Computed values

We ran GAM on ScHfFeGe2 (space group C2/m) and found that its mean atomic volume is 16.5 Å³ per atom. When H3S2 (space group P1) is calculated with r2SCAN+D3(BJ), the mean atomic volume is 14.3 Å³ per atom.